TPSS run on Ga2Si2O7 (#12) finished: theoretical E_g = 3.76 eV
HSE06 run on AuSb3O6 (P2/m), at 10 GPa finished: theoretical E_g = 1.51 eV
rev-vdW-DF2 run on W3Se2Te4 (#187), (0001)-plane biaxial strain: +1% finished: theoretical E_g = 0.39 eV
WC run on TiRuAl2 (#216), +2.25% biaxial strain in (111), no Poisson relaxation finished: theoretical E_g = 0.28 eV
DD-RSH-CAM run on As2S2Se (#160), (0001)-plane biaxial strain: +1% finished: theoretical E_g = 0.88 eV; vs expt.: unstrained As2S2Se (amorphous): optical gap 1.79 eV (298 K, glass; edge at 15% transmission, 0.178 cm thick (absorption about 8 cm-1), optical transmission)
r2SCAN run on TaNi3Si2 (C2/m) finished: theoretical E_g = 0.00 eV
HSE06 run on Cs3InBr6 (Fm-3m), on the lattice of Cs3BiBr6 finished: theoretical E_g = 3.81 eV
r2SCAN run on ordered Hf0.5Zr0.5NiGe (#31) finished: theoretical E_g = 0.00 eV
HSE06 run on Zr2Ti2Fe2As3 (#46) finished: theoretical E_g = 0.00 eV
HSE06 run on CuInSnTe4 (I-4) finished: theoretical E_g = 1.16 eV
HSE06 run on ordered Mg0.8Hg0.2O (#87) finished: theoretical E_g = 2.12 eV
PBEsol+DMFT run on ordered Ti0.25Zr0.75S0.25Se1.75 (#156) finished: theoretical E_g = 0.00 eV